compound; case; method; remark; aluminum-27 nuclear quadrupole coupling eQV_zz/h [MHz]; atomic spin population (Voronoi partitioning) [electrons]
alpha-Al2O3; C–Zr complex (C_{Al}–Zr_{Al}), charge +1, spin 1/2, about C3 symmetry, nucleus: Al with 6 O at 1.82 to 2.14 Å, 3.19 Å from the atom with the most spin, mean of 3 alike; DD-PBE0 on HSE06 geometries; this charge is never the stable one; 5.32; 0.006